Sr2Se3 [I41md] by HSE06 hybrid DFT => average electron effective mass 0.39 m₀
Hg2GeSiAs4 [I-4] by HSE06 hybrid DFT => volume 24.7 Å^3/atom
Zr₂Cd [#194], in the Zr₂In lattice by GGA-PBEsol => c-axis resistivity scaling figure of merit (ρ_0λ) 9.114 10⁻¹⁶ Ω m²
Tl2HgSiSe4 [I-42m], +3.6% shear strain between [110] and [001] by HSE06 hybrid DFT => theoretical smallest valence-to-conduction band gap at the same k-point 1.477 eV, E_strain 0.716 meV per atom, τ 0.238 GPa